DFT results

[r²SCAN] 4H-SiC (P63mc), Be on Si's site, 4H polytype, charge -2, C3v symmetry, local vibrational mode: the 3rd highest of 3, mostly of atoms other than the defect's Be, 2-fold degenerate, in a phonon gap (remark: its lab check passed, but had no case like this): harm. freq. = 656 cm⁻¹
[GGA-PBEsol] amorphous InGaZnO₄ surface model (OH coverage = 6.9 nm⁻²), band of the bend of OH bonded to Ga and In (one mode per cell) at the reacting site before the step O-H* + SiH3(NiPr2) → O-SiH3* + HNiPr2, cell area 1.2 nm² (remark: such values missed their lab check in r2SCAN+rVV10; one small patch, and a learned potential made the glass): harm. freq. = 922 cm⁻¹
[PBEsol at r2SCAN's lattice] wurtzite GaN, complex of a substitutional Si impurity at the Ga site and a substitutional Cd impurity at the Ga site, charge 0, C1 symmetry, local vibrational mode: the highest of 10 found about its light atoms, mainly a stretch of N-Si (remark: the defect has a further local mode, which wasn't calculated): harm. freq. = 837 cm⁻¹
[GGA-PBEsol] bare (0001)-oriented Ru, band of the symmetric C-H stretch of CH2 bonded to C and Ru (one mode per cell) at the reacting site after the step Pt(MeCp)Me3 → C9H15Pt* + H* (Pt(MeCp)Me3 dissociates at a C-H bond of the ring's methyl), cell area 1.0 nm² (remark: such values missed their lab check in r2SCAN+rVV10; the product may have lower forms): harm. freq. = 2981 cm⁻¹
[GGA-PBEsol] hydroxylated α-cristobalite SiO₂(101) (single silanols, 4.9 OH/nm²), band of the Hf-O stretch of OH bonded to Hf (mixed with the bend of OH bonded to Hf; the higher in wavenumber of 2 such; one mode per cell) at the reacting site before the step Hf-O-H* + ZrCl4 → Hf-O-ZrCl3* + HCl (earlier: HfCl4 binds at O-H and loses Cl as HCl, then H2O replaces the grafted group's Cl with OH, releasing HCl (three times)), cell area 1.6 nm² (remark: such values missed their lab check in r2SCAN+rVV10; less sure, as it couples to atoms that were held): harm. freq. = 618 cm⁻¹
[RPBE at r2SCAN's lattice] o-HfO₂ (Pca2₁), complex of the O vacancy and a substitutional C impurity at the O site, charge +2, at a 3-fold site of O, C1 symmetry, local vibrational mode: the only one, an asymmetric O-C-Hf stretch (remark: its lab check passed, but had no case like this): harm. freq. = 889 cm⁻¹
[rev-vdW-DF2] surface-hydroxylated α-Al₂O₃(0001) with bridge-bonded OH at an areal density of 15.3 nm⁻², band of the umbrella of CH3 bonded to Si (3 modes per cell) at the reacting site before the step O-SiMe3* + ZnEt2 → O-ZnEt* + SiMe3Et (earlier: SiMe3(NMe2) binds at O-H and loses NMe2 as HNMe2), cell area 1.4 nm² (remark: such values missed their lab check in r2SCAN+rVV10): intensity-weighted harmonic frequency ΣI_iω_i/ΣI_i = 1217 cm⁻¹
[r2SCAN+rVV10] bare (110)-oriented Mo, band of the antisymmetric Mo-N stretch of N bonded to two C and two Mo (mixed with the skeletal bend at N bonded to two C and two Mo; one mode per cell) at the reacting site before the step NMe2* → MeN=CH2* + H* (earlier: NMe2 is adsorbed alone), cell area 1.1 nm² (remark: such values missed their lab check in r2SCAN+rVV10): harm. freq. = 397 cm⁻¹, harmonic wavenumber with deuterium substituted for hydrogen = 359 cm⁻¹
[HSE06 at r2SCAN's lattice] zinc blende SiGe (F4̄3m), complex of an O interstitial defect and the Ge vacancy, an ordered alloy, charge 0, C2v symmetry, local vibrational mode: the 2nd highest of 5, mostly of atoms other than the defect's O: harmonic frequency calculated in the 64-atom host supercell with one k-point = 545 cm⁻¹
[PBEsol at r2SCAN's lattice] rock salt MgO, complex of a substitutional F impurity at the O site and a substitutional B impurity at the Mg site, charge -1, C1 but nearly Cs symmetry, local vibrational mode: the only one, mainly a stretch of O-B (remark: its lab check passed, but had no case like this): harm. freq. = 988 cm⁻¹
[GGA-PBEsol] a-Si₃N₄ with 4.3 NH₂ sites/nm² and 4.3 NH sites/nm², band of the C-H stretch of CH3 bonded to N (the 3rd highest in wavenumber of 3 such; one mode per cell) at the reacting site after the step N-H* + Hf(NMe2)4 → N-Hf(NMe2)3* + HNMe2, cell area 1.2 nm² (remark: such values missed their lab check in r2SCAN+rVV10; one small patch, and a learned potential made the glass; the product may have lower forms): harm. freq. = 2872 cm⁻¹
[HSE] diamond-cubic Ge (Fd-3m), B on Ge's site next to Sb on Ge's site, at the measured lattice, charge 0, C3v symmetry, local vibrational mode: the 2nd highest of 2, mainly a stretch of Sb-B: harmonic frequency calculated in the 64-atom host supercell with one k-point = 489 cm⁻¹
[rev-vdW-DF2] clean Si(001)-(2×1) surface, band of the skeletal bend at C bonded to four Si (mixed with the motion of the slab's own bonds; symmetric Si-C stretch of C bonded to four Si; one mode per cell) at the reacting site after the step Si2H6(g) → Si2H5* + H* (at the two atoms of one dimer (bare Si and bare C)), cell area 2.4 nm² (remark: the product may have lower forms): harm. freq. = 575 cm⁻¹
[r2SCAN+rVV10] Ir(111), with a quarter layer of O in fcc hollows (2×2), band of the bend of CH bonded to two C and Pt (mixed with the C-C stretch of CH bonded to two C and Pt; the highest in wavenumber of 6 such; one mode per cell) at the reacting site after the step Pt(MeCp)Me3 → C9H15Pt* + H* (Pt(MeCp)Me3 dissociates at a C-H bond of the ring's methyl), 1.0 nm² cell (remark: such values missed their lab check in r2SCAN+rVV10; the product may have lower forms): harm. freq. = 1380 cm⁻¹, harmonic wavenumber with deuterium substituted for hydrogen = 1268 cm⁻¹
[GGA-PBEsol] uncovered AlAs(110) surface, band of the C-C stretch of CH3 bonded to C (the lower in wavenumber of 2 such; one mode per cell) at the reacting site after the step AsH2C(CH3)3(g) → AsHC(CH3)3* + H* (at two bonded surface atoms (bare Al and bare As)), cell area 1.4 nm² (remark: the product may have lower forms): harm. freq. = 813 cm⁻¹